Q: What does r2SCAN meta-GGA give for the (010) 180° DW in polar Pca21-phase HfO2 (tetragonal pattern retained, polar layers in registry, εa = 0% and εb = -1.5% normal to the polar axis) (remark: not checked against measurements)?
A: The EDW is 430.3 mJ/m², the Eb for whole-wall migration by one step, oxygen staying within its cation tetrahedron is 92.5 mJ/m² and the polarization jump across the domain wall, O kept within its cation tetrahedron is 109.1 μC cm⁻².

Task: estimate the LDA on r2SCAN+rVV10 geometries result for the 180° domain wall on (100) in polar orthorhombic (Pca21) ZrO2 (with the tetragonal pattern reversed and the polar layers in register, at +2% biaxial strain across the polar axis) (remark: not checked against measurements).
Answer: EDW 272.2 mJ/m² and barrier for the whole domain wall to move one step, with oxygen crossing the cation plane 22.6 mJ/m²